Simulation summary

amorphous SiO2 surface carrying 4.1 × 10¹⁴ OH/cm², band of the Si-O stretch of O bonded to Hf and Si (mixed with the Si-O stretch of OH bonded to Si; motion of the slab's own bonds; the higher in wavenumber of 2 such; one mode per cell) at the reacting site after the step O-H* + O-Hf(C5H5)(NMe2)2* → (O)2Hf(C5H5)(NMe2)* + HNMe2 (earlier: HfCp(NMe2)3 binds at O-H and loses NMe2 as HNMe2), supercell cross-section 1.5 nm² | PBEsol (remark: not checked against measurements; one small patch, and a learned potential made the glass; the product may have lower forms; rough, from few k-points) | sum of the two in-plane components of the infrared intensity per cell: 50 km/mol
clean Si(111)-2×2 with adatoms, band of the symmetric P-H stretch of PH2 bonded to Si (one mode per cell) at the reacting site after the step PH3(g) → PH2* + H* (at an adatom and the nearest rest atom (bare Si and bare Si)), 1.5 nm² cell | PBEsol (remark: not checked against measurements; the product may have lower forms) | integrated IR absorption intensity per cell, polarised along the surface normal: 4.5 km/mol